First-principles data

crystal & space group & method & energy above hull (E_hull) [meV/atom] & cohesive energy E_c [eV atom⁻¹] & calculated density [g/cm³] & SOC-corrected formation energy [eV atom⁻¹] \\
\hline
BaThSb2 & #166 & r²SCAN+rVV10 & 0.0 & 4.81 & 6.79 & -1.270 \\